crystal & space group & system & method & result \\
\hline
ZrScMg & No. 129 & - & HSE06 hybrid DFT & density of states within about 0.2 eV of the Fermi energy 0.661 states/eV per atom \\
BiNbTi$_{6}$ & No. 38 & Sb$_{Bi}$, 1 in 4 & DFT (PBEsol) & density of states within about 0.4 eV of the Fermi energy 1.231 states/eV per atom \\